Computed values

formula	system	functional	remark	result
wurtzite GaN with Li on 8.33% of the cation sites and Ta on 8.33% of the cation sites	stress-free, one quasi-random Ga40Li4Ta4N48 cell, lowest unconstrained path found for polarization reversal in 48 formula units	r2SCAN+rVV10	-	volume per cation site (at the transition state) 23.60 Å³; c/a ratio (at the transition state) 1.621; computed band gap (at the transition state) 1.49 eV
wurtzite-phase ZnO(10-10) carrying 3.0 terminal OH/nm², 3.0 bridging OH/nm² and 3.0 H2O/nm²	reaction O-H* + Hf(NMe2)4 → O-Hf(NMe2)3* + HNMe2 (first ligand exchange), A = 1.34 nm² per surface cell	RPBE//r2SCAN+rVV10	r2SCAN+rVV10 missed its lab check on barriers; a barrierless path may exist; includes a rearrangement after desorption	overall barrier (largest rise from any state to a later one, desorption included) 0.96 eV